Calculated properties

At the LDA level, SnGe₅Si₂ in Cmm2 (remark: without LO-TO splitting) shows an ω_max(Γ) of 388 cm^-1.
According to PET-OMat-S (machine-learned potential), ZnCuTiMg in F4̄3m (at 20 gigapascals) (remark: without LO-TO splitting) has an ω_max(Γ) of 353 cm^-1.
At the r²SCAN level, Hg₂Tl₂RbCsS₄ in P2 (under biaxial strain of +1% in the (001) plane) (remark: without LO-TO splitting) shows an ω_max(Γ) of 353 cm^-1.
According to SevenNet-l3i5+D3(BJ) (machine-learned potential), Na6OS2 in P-3m1 (remark: without LO-TO splitting) has an ω_max(Γ) of 419 cm^-1.
According to PET-OMAD-S+D3(BJ) (machine-learned potential), sulfur trioxide in P2₁/c (under biaxial strain of +3% in the (010) plane) (remark: without LO-TO splitting) has an ω_max(Γ) of 1482 cm^-1.
According to r²SCAN, CoAl7 in Fm-3m (on the lattice of CoPd7) (remark: without LO-TO splitting) has an ω_max(Γ) of 410 cm^-1.
At the PET-MAD-S 1.6 (machine-learned potential) level, FrAsN2 in Fd-3m (remark: without LO-TO splitting) shows an ω_max(Γ) of 992 cm^-1.
At the PET-OMat-S (machine-learned potential) level, CuRuTi₂ in Fm3̄m (remark: without LO-TO splitting) shows an ω_max(Γ) of 242 cm^-1.
According to r²SCAN, Lu₃LaS₈ in P1 (remark: without LO-TO splitting) has an ω_max(Γ) of 513 cm^-1.
According to r²SCAN, CaLa2Cd3 in P4/mmm (remark: without LO-TO splitting) has an ω_max(Γ) of 151 cm^-1.
At the PET-MAD-S 1.6 (machine-learned potential) level, Ga₂SrSiN₄ in I4̄2m (remark: without LO-TO splitting) shows an ω_max(Γ) of 825 cm^-1.
At the MACE-MPA-0 (machine-learned potential) level, IrHf₂ in P4/mmm (remark: without LO-TO splitting) shows an ω_max(Γ) of 144 cm^-1.
At the HISS level, Rb2CsKAg4S4 in C2/m (+2% biaxial strain in the (100) plane) (remark: without LO-TO splitting) shows an ω_max(Γ) of 255 cm^-1.
According to BEEF-vdW, KRb₂CsH₄ in Cmmm (remark: without LO-TO splitting) has an ω_max(Γ) of 719 cm^-1.
At the GGA-PBEsol level, Sn₇Pd₅ in I4mm (uniaxial [100] strain of -3%) (remark: without LO-TO splitting) shows an ω_max(Γ) of 206 cm^-1.
At the GGA-PBEsol level, HgZn4SeTe4 in Cm (+1.5% biaxial strain in the (001) plane, other dimensions held) (remark: without LO-TO splitting) shows an ω_max(Γ) of 198 cm^-1.
According to GGA-PBEsol, Li2TiO3 in Cmmm (on the lattice of Li2ZrO3) (remark: without LO-TO splitting) has an ω_max(Γ) of 590 cm^-1.
At the GGA-PBEsol level, AuIn2 in I4/mcm (remark: without LO-TO splitting) shows an ω_max(Γ) of 153 cm^-1.
At the GGA-PBEsol level, SnCaBaSb₂ in Cmc2₁ (fixed BaCaZnSb₂ cell) (remark: without LO-TO splitting) shows an ω_max(Γ) of 226 cm^-1.
At the HSE06 level, In3AsS2 in Immm (on the lattice of Sc3AsS2) (remark: without LO-TO splitting) shows an ω_max(Γ) of 301 cm^-1.
At the GGA-PBEsol level, PtCuCaSi₂ in I4̄m2 (under biaxial strain of -1.2% in the (001) plane) (remark: without LO-TO splitting) shows an ω_max(Γ) of 412 cm^-1.
According to GGA-PBEsol, Zr₄S₇Te in R3m (fixed Sn₄S₇Te cell) (remark: without LO-TO splitting) has an ω_max(Γ) of 314 cm^-1.
According to MACE-MPA-0 (machine-learned potential), TiNbMoAl in P4mm (remark: without LO-TO splitting) has an ω_max(Γ) of 277 cm^-1.
At the PET-OMAD-S (machine-learned potential) level, Mo₃V in Fm3̄m (remark: without LO-TO splitting) shows an ω_max(Γ) of 258 cm^-1.